Calculated properties

rock-salt VN (Fm-3m), dilute Ru solute | DFT-r2SCAN (remark: it replaces V) | solution energy referenced to the solute chemical potential at saturation: 2.66 eV | solute relaxation volume: 2.5 Å³ per solute atom | magnetic moment m of the solute: 0.1 μ_B
RhTeAt (C2/m, monoclinic) | r²SCAN+rVV10 | exfoliation energy (E<sub>exf</sub>): 18.5 meV/Å^2 | exfoliation energy: 85 meV atom⁻¹ | depth of the monolayer valence band maximum below the vacuum level: 5.04 eV
NaP (sodium monophosphide) (P2<sub>1</sub>2<sub>1</sub>2<sub>1</sub>, orthorhombic), Si substitutional on P, site 4a: 0.15 0.18 0.12 | r²SCAN with HSE06 band edges | emission FWHM at room temperature for electron capture in charge state 0: 0.26 eV
Pt<sub>2</sub>BaS<sub>3</sub> (P4<sub>1</sub>2<sub>1</sub>2, tetragonal) | DFT-r2SCAN | theoretical minimum vertical gap between the valence and conduction bands: 1.54 eV | theoretical band gap including spin-orbit coupling: 1.23 eV
Zn<sub>2</sub>O<sub>5</sub>S (20-1) (C2/m, monoclinic), terminated by O over 2 Zn, from the bulk band edges | DFT-r2SCAN | ionisation energy: 8.03 eV
ScSi (scandium monosilicide) (Pnma, orthorhombic), (100) face, terminated by Sc over Si | DFT-r2SCAN | surface energy: 1.92 J m-2
C<sub>8</sub>H<sub>10</sub>Cl<sub>2</sub>MnN<sub>4</sub>O<sub>2</sub> (100) (C2/c, monoclinic), terminated by H over C | r²SCAN+rVV10 | μ<sub>loc</sub> (topmost Mn atoms): 4.23 μ_B
monoclinic aluminum niobate, vanadium substitutional on Nb | r²SCAN with HSE06 band edges (remark: Its formation energy is below zero at every Fermi level, so either the crystal takes up this defect in bulk, or a competing phase that would limit it isn't listed) | 0–0 transition energy for hole capture starting from charge state -1: 3.25 eV | lattice relaxation energy for hole capture by the -1 charge state: 0.92 eV | mean phonon energy of the q → q + 1 hole-capture transition with q = -1: 88 meV | HR factor S, lower limit (h⁺ capture, charge state -1): 10.5 | classical barrier for nonradiative hole capture in charge state -1: 1.48 eV | free-to-bound emission peak (radiative hole capture, initial q = -1): 2.33 eV
InBiS<sub>3</sub> (Pnma, orthorhombic), interstitial H, at the allowed chemical potentials that minimize its formation energy | r²SCAN+rVV10 with HSE06 band edges (remark: further charges may be stable) | defect formation energy at mid-gap: 0.63 eV
monoclinic hafnium oxide, oxygen divacancy | DFT-r2SCAN | (3-/2-) defect level above the top of the valence band: 4.73 eV
alpha-YSF (P4/nmm), interstitial S | r²SCAN with HSE06 band edges (remark: further charges may be stable) | emission FWHM at room temperature for electron capture in charge state +1: 0.41 eV
α-quartz silica, interstitial Be (Be<sub>i</sub>) diffusion, charge state +2 | DFT-r2SCAN | migration barrier height along [0 0 1]: 0.49 eV | 3D migration energy E<sub>m</sub> (upper bound): 1.59 eV
In<sub>2</sub>Sr<sub>3</sub>P<sub>4</sub> (Pnnm, orthorhombic), C substitutional on P, 4g site at (0.24, 0.57, 0) | r²SCAN+rVV10 with HSE06 band edges | luminescence band width at room temperature for capture of a hole by the defect with charge -1: 0.31 eV
Nd<sub>2</sub>CoS<sub>2</sub>O<sub>14</sub>Te<sub>2</sub> (001) (P-1, triclinic), terminated by half a layer of Co over O | r²SCAN+U (remark: 4f moments left out) | μ<sub>loc</sub> (topmost Co atoms): 2.41 μ_B
RhZnF<sub>5</sub> (C2/c, monoclinic), interstitial H | r²SCAN with HSE06 band edges | number of unpaired electrons in the +1 charge state: 0.00 | number of unpaired electrons in the 0 charge state: 1 | number of unpaired electrons in the -1 charge state: 0.00
4H-silicon carbide, complex of a P substitutional on Si and a F substitutional on C | DFT-r2SCAN | (2+/3+) defect level above the top of the valence band: -0.06 eV | (+/2+) defect level above the top of the valence band: 1.55 eV | (0/+) defect level above the top of the valence band: 2.10 eV
Ga<sub>2</sub>Fe<sub>5</sub>B<sub>2</sub> (110) (Cmce, orthorhombic), terminated by Fe over Fe and B and, on the other side, terminated by Fe over B | DFT-r2SCAN | surface energy averaged over both terminations: 1.96 J m-2 | mean direction-averaged surface stress (tensile positive): 3.3 N/m
CdMg<sub>3</sub>Te<sub>4</sub> (P-43m, cubic), migration of the Mg vacancy, ion charge: 2, path: the easiest | HSE06 on a learned potential's paths | migration energy barrier: 0.81 eV
Ti3O (P312), neutral O vacancy, site 2g at 0 0 0.33, O-rich | DFT-r2SCAN | formation energy before relaxation: 6.03 eV | change in net magnetic moment: 0.0 μ_B
Heusler InAu<sub>2</sub>U (100), terminated by half a layer of Au over UIn | DFT-r2SCAN | vacuum work function: 4.14 eV
bixbyite indium oxide, native O interstitial, at the allowed chemical potentials that minimize its formation energy | r²SCAN with HSE06 band edges | formation energy (charge +2, Fermi level at VBM): 1.47 eV | formation energy (charge +1, Fermi level at VBM): 1.86 eV | formation energy (charge 0, Fermi level at VBM): 2.86 eV | formation energy (charge -1, Fermi level at VBM): 5.39 eV | formation energy (charge -2, Fermi level at VBM): 7.59 eV
Nd(NH<sub>2</sub>SO<sub>3</sub>)<sub>3</sub>·2H<sub>2</sub>O (01-1) (P-1, triclinic), terminated by O (out of HO) over H, H (out of HO) and HSO, from the bulk band edges | DFT-HSE06 (remark: 4f levels left out) | ionisation energy: 8.97 eV
Zr5C4N (R-3m), (10-11) surface, ending in half a plane of Zr over C, Zr, C, Zr, C, Zr and C | DFT-r2SCAN | vacuum work function: 3.39 eV
zinc-blende mercury telluride, dilute Mg impurity | r²SCAN+rVV10 (remark: it replaces Hg) | solution energy referenced to the solute chemical potential at saturation: 0.11 eV | solute relaxation volume: -2.7 Å³ per solute atom